formula & functional & remark & thermochemical reaction threshold ΔE(0 K) [eV] \\
\hline
the gas-phase ion-pair formation e⁻ + TeHEt → TeH⁻ + C2H5⁺ + e⁻ & PBE0-D3(BJ)//ωB97X-D3(BJ) & not checked against measurements & 8.28 \\